First-principles data

## NbW2MoSi8 in P2/m
LDA (VWN) results
theoretical band gap: 0.00 eV